crystal	symmetry	case	theory	result
B2 MnHg	-	neutral Va_Hg defect, supercell of 32 atoms	DFT-r2SCAN	N(E) within ~0.4 eV of EF 0.477 states/eV per atom; M_tot per cell 0.001 Bohr magnetons; highest spin magnetic moment among all atomic sites 4.262 Bohr magnetons
(1 0 0) Co2ZrSi2 surface	I4/mmm, #139	thickness t = 5.6 Å	DFT-PBEsol	nearest-neighbor distance averaged over all atoms 2.316 Å; film thickness (nucleus to nucleus) 3.967 Å; minimum nearest-neighbour distance 2.164 Å